First-principles data

compound, space group, system, method, remark, result
TaAs2, I4/mmm, "(100) surface, 10.2 Å film", DFT-PBEsol, -, average DOS within approximately ±0.2 eV of the Fermi level 0.712 states/eV per atom
NiHf2C(001) surface, Cmcm, t_film = 8.4 Å, BLYP, -, work function Φ 2.86 eV
AlScSe2Te, Imm2, -, DFT-r2SCAN, -, volume 25.7 Å3/atom
BaCaAu2, P4/mmm, "(110) surface, 8.0 Å film", DFT-r2SCAN, -, work function Φ 2.55 eV
Pt3Co3Ti2, R-3m, -, DFT-r2SCAN, doubtful, mass per unit volume 13.11 g/cc; mean nearest-neighbour (NN) spacing 2.672 Å; lattice parameter a 5.368 Å; c lattice constant 13.06 Å; Pt–neighbour distance averaged over the 12 closest atoms 2.678 Å
ordered Sc0.5In0.25Ga0.25N, R3m, -, DFT-PBEsol, -, computed largest energy gap near the Fermi level 0.951 eV; computed energy separation between the highest filled and lowest empty states 0.951 eV
Cs3H2F, I4/mmm, -, TM, doubtful: it includes the strain energy of another functional's geometry, enthalpy of formation -1.05 eV atom⁻¹
CuNi3(110) surface, P4/mmm, t_film = 5.2 Å, r2SCAN+rVV10, -, work function Φ 4.95 eV
magnesium orthosilicate(001) surface, Fddd, t_film = 13.5 Å, DFT (LDA), -, electron affinity (EA) 3.73 eV
B5P2AsSb2, Imm2, "(010) surface, 6.8 Å film", DFT-PBEsol, -, work function Φ 4.86 eV
SrCo2Ga3, Cmcm, "neutral Co interstitial, 24-atom cell, from the pure elements", r2SCAN+rVV10, -, formation enthalpy 2.25 eV
CsCl-type CdAg(110) surface, -, t_film = 14.1 Å, r2SCAN+rVV10, doubtful, average DOS within approximately ±0.2 eV of the Fermi level 0.288 states/eV per atom
ordered PbHf0.5Zr2.5O7, Pm, -, r2SCAN50, doubtful: it includes the strain energy of another functional's geometry, energy relative to the composition-weighted average of PbZr3O7 and PbHf3O7 in their P21/m forms 0.816 meV per atom
CuAgBa2(010) surface, P21/m, t_film = 4.6 Å, PET-OMAD-S (machine-learned potential), -, γ_surf 0.41 J/m^2
RhTa5(010) surface, Cmmm, t_film = 20.3 Å, MS-PBEl, -, work function Φ 4.62 eV
ordered Hg0.25Zn0.75Se, P3m1, -, optB88-vdW, doubtful: the gap is so narrow that the bands may be inverted, CBM effective mass 0.05 mₑ
Ni3Se4O10Cl2, C2/m, "neutral Ni vacancy (V_{Ni}) (site 2 of 2), 38-atom supercell", DFT-PBEsol, not the ground state; doubtful: the cell isn't fully relaxed, computed largest energy gap near the Fermi level 0.500 eV; computed energy separation between the highest filled and lowest empty states 0.100 eV
Cd2PtPd3, P4/mmm, -, HSEsol, -, computed band gap 0.00 eV
Sn2Ge5, P1, "neutral Ge-on-Sn antisite (Ge_{Sn}) (site 2 of 4), 28-atom supercell", HSE03, -, average DOS within approximately ±0.4 eV of the Fermi level 0.035 states/eV per atom
CoLaC, P21/c, -, DFT-PBEsol, -, K_0 129 GPa
In2BiSbS4, P2/m, -, DFT-r2SCAN, -, mass per unit volume 5.640 g/cc; mean nearest-neighbour (NN) spacing 2.633 Å; Bi–neighbour distance averaged over the 2 closest atoms 2.747 Å; Sb–neighbour distance averaged over the 2 closest atoms 2.705 Å
W2Nb2CN3, P3m1, -, DFT-HSE06, -, average DOS within approximately ±0.4 eV of the Fermi level 0.218 states/eV per atom
Zn2PdZr3(110) surface, P4/mmm, t_film = 9.4 Å, DFT-r2SCAN, -, average DOS within approximately ±0.2 eV of the Fermi level 1.054 states/eV per atom
ordered Mg2TiSi0.5Ge0.5N4, Pm, -, DFT-PBEsol, -, CBM effective mass 1.16 mₑ